DFT results

| crystal | system | functional | remark | minimum bond distance r_min(Hf–F) [Å] | max. Hf-F bond distance [Å] | minimum bond distance r_min(Hf–O) [Å] | max. Hf-O bond distance [Å] | r(Hf_surf–O_ads) [Å] |
|---|---|---|---|---|---|---|---|---|
| fluorinated monoclinic HfO2(-111), with 18.3 F per nm² | surface Hf atom (bonded to 5 F and 2 O, and to O of the adsorbate; 1.0 Å below the adsorbate-free surface's top heavy atom) beside intact adsorbed SiMe3(OMe), coverage 0.76 per nm² | r2SCAN+rVV10 | the surface is metastable, as it has a lower form; a bond of the surface opens | 1.97 | 2.24 | 2.21 | 2.47 | 2.15 |